Simulation summary

## NbSiC2 (P63mc), neutral Si-on-C antisite (next to 1 Nb and 3 Si), 32-atom cell
vdW-DF-C09 results
near-Fermi-level density of states (DOS, window half-width ≈ 0.4 eV): 0.366 states/eV per atom

## HfZrC2 (Pmmn), neutral Zr vacancy, 32-atom cell
DFT (PBE) results
near-Fermi-level density of states (DOS, window half-width ≈ 0.4 eV): 0.251 states/eV per atom

## A15 triniobium germanide, Ge-site Bi, 25% Bi
AM05 results
remark: doubtful
near-Fermi-level density of states (DOS, window half-width ≈ 0.4 eV): 0.899 states/eV per atom

## Pb2Si4C5Ge (Cm)
r2SCAN meta-GGA results
remark: doubtful: the cells may differ in a second way, such as a distortion that only some of them made, so their differences needn't come from the stated change
near-Fermi-level density of states (DOS, window half-width ≈ 0.4 eV): 0.183 states/eV per atom

## Co3NiB2 (Fmm2)
DFT (PBEsol) results
near-Fermi-level density of states (DOS, window half-width ≈ 0.4 eV): 1.077 states/eV per atom
spin polarization near the Fermi level: -38.97 %
largest on-site spin moment: 0.735 μ_B

## Be2YNbSiGe (P3m1), Sb substituting for Si, 11.1% Sb
DFT (PBE) results
near-Fermi-level density of states (DOS, window half-width ≈ 0.4 eV): 0.260 states/eV per atom

## Cu3Ag (P4/mmm), Au substituting for Cu (site 1 of 2), under -2% of biaxial strain in the (001) plane, 8.33% Au
DFT (PBEsol) results
near-Fermi-level density of states (DOS, window half-width ≈ 0.4 eV): 0.278 states/eV per atom

## B11 TiAg, Ti-site Hf, 25% Hf
DFT (PBEsol) results
near-Fermi-level density of states (DOS, window half-width ≈ 0.4 eV): 0.551 states/eV per atom